Simulation summary

We ran r2SCAN meta-GGA on the (100) facet of TaNi4Be intermetallic (space group #129) (non-spin-polarized) and found that its work function Φ is 4.72 eV.
When the (01-15) facet of Zr2W3Os intermetallic (space group #166) is calculated with r2SCAN meta-GGA, the work function Φ is 4.03 eV.
When the (11-20) facet of Ni2IrGa3 intermetallic (space group #164) (non-spin-polarized) is calculated with r2SCAN meta-GGA, the work function Φ is 4.85 eV.
When the (015) facet of TiW3 intermetallic (space group #71) is calculated with r2SCAN meta-GGA, the work function Φ is 4.08 eV.
We ran r2SCAN meta-GGA on the (211) surface of Zr2MoSi2 (space group P4/mbm) and found that its work function Φ is 4.13 eV.
We ran r2SCAN meta-GGA on the (112) facet of nickel copper germanide (NiCu6Ge) (space group #123) (non-spin-polarized) and found that its work function Φ is 4.83 eV.
We ran r2SCAN meta-GGA on the (110) surface of Mn2CoSn3 (space group Cmmm) and found that its work function Φ is 4.33 eV.
When the (201) surface of BaPdPtTlIn (space group P4/nmm) is calculated with r2SCAN meta-GGA, the work function Φ is 3.16 eV.
We ran r2SCAN+rVV10 on the (0001) facet of Cs2B4C5N3 (space group #166) and found that its work function Φ is 2.42 eV.
When the (111) facet of Rh3Al intermetallic (space group #139) is calculated with r2SCAN meta-GGA, the work function Φ is 4.62 eV.
When the (211) facet of CaF2-type PtAl2 is calculated with r2SCAN meta-GGA, the work function Φ is 4.21 eV.
When the (190) facet of platinum lead antimonide (Pt3PbSb2) (space group #63) is calculated with r2SCAN meta-GGA, the work function Φ is 4.57 eV.